Calculated properties

formula; case; theory; remark; result
silanol-terminated alpha-cristobalite SiO2 (101) surface, 4.9 OH nm⁻², all single silanols; "etch step (*O)2(*S)SiF + HF(g) → (*O)(*S)SiF2 + *OH (HF breaking the Si-O back bond; S in place of one of the site's O neighbours), cell area 1.63 nm²"; transition-state theory on ωB97M-V//r2SCAN+rVV10; r2SCAN+rVV10 missed its lab check on barriers; "log10 of the rate of crossing the barrier in s⁻¹ (from the gas at 1 Torr, per free site, 25 °C) -14.7; log10 of the rate of crossing the barrier in s⁻¹ (from the gas at 1 Torr, per free site, 250 °C) -7.4; log10 of the rate of crossing the barrier in s⁻¹ (from the gas at 1 Torr, per free site, 600 °C) -3.4; log10 of the rate constant of crossing the barrier in s⁻¹ (from the adsorbed state, 25 °C) -14.5; log10 of the rate constant of crossing the barrier in s⁻¹ (from the adsorbed state, 250 °C) -2.9; log10 of the rate constant of crossing the barrier in s⁻¹ (from the adsorbed state, 600 °C) 3.3"
otherwise Cl-covered Si(001)-2×1; reaction SiH2Cl2(g) → SiH2Cl* + Cl* (dissociative adsorption) at the two atoms of one dimer (bare Si and bare Si), 2.36 nm² cell; transition-state theory on RPBE//r2SCAN+rVV10; r2SCAN+rVV10 missed its lab check on barriers; "log10 of the rate of crossing the barrier in s⁻¹ (from the gas at 1 Torr, per free site, 400 °C) -1.2; log10 of the rate of crossing the barrier in s⁻¹ (from the gas at 1 Torr, per free site, 600 °C) -0.6; log10 of the rate of crossing the barrier in s⁻¹ (from the gas at 1 Torr, per free site, 800 °C) -0.2; log10 of the rate of crossing the barrier in s⁻¹ (from the gas at 1 Torr, per free site, 1000 °C) 0.1"
clean Si(001)-(2×1); "reaction SiHCl3(g) → SiCl3* + H* (dissociative adsorption; SiCl3 goes to the Ge atom and H to the Si atom) at the two atoms of one dimer (bare Si and bare Ge), surface supercell of 2.36 nm²"; transition-state theory on RPBE//r2SCAN+rVV10; r2SCAN+rVV10 missed its lab check on barriers; "log10 of the rate of crossing the barrier in s⁻¹ (from the gas at 1 Torr, per free site, 400 °C) -4.5; log10 of the rate of crossing the barrier in s⁻¹ (from the gas at 1 Torr, per free site, 600 °C) -3.1; log10 of the rate of crossing the barrier in s⁻¹ (from the gas at 1 Torr, per free site, 800 °C) -2.2; log10 of the rate of crossing the barrier in s⁻¹ (from the gas at 1 Torr, per free site, 1000 °C) -1.6"